Task: estimate the HSE06 on r²SCAN geometries result for an H atom (neighbours In at 1.85 Å (which has 4 O), In at 2.04 Å (5 O); nearest O at 2.71 and 2.75 Å) at an O vacancy holding two H (charge 0; as two H on metals; the missing O was bonded to 2 In, 1 Ga and 1 Zn; nearest metals In at 2.1 Å, In at 2.1 Å, Ga at 2.3 Å, Zn at 2.8 Å and Ga at 3.3 Å) in a-InGaZnO (In:Ga:Zn = 3:1:2) (remark: such values missed their lab check, which had only other elements; a learned potential made the glass; includes a lasting rearrangement of the glass).
Answer: ²H quadrupole coupling constant C_Q 0.059 MHz and η (EFG) 0.19

Task: estimate the LAK on r²SCAN geometries result for an H atom (neighbours Ga at 1.53 Å (which has 3 O), In at 2.27 Å (5 O); nearest O at 2.14 and 2.58 Å) at interstitial H (charge -1; as H on metal; nearest metals Ga at 1.5 Å, In at 2.3 Å, In at 2.5 Å, In at 3.3 Å and Ga at 3.4 Å) in amorphous In-Ga oxide (In:Ga = 3:1) (remark: such values missed their lab check, which had only other elements; a learned potential made the glass; usually not the lowest form at this charge; includes a lasting rearrangement of the glass).
Answer: ²H quadrupole coupling constant C_Q 0.089 MHz and η (EFG) 0.27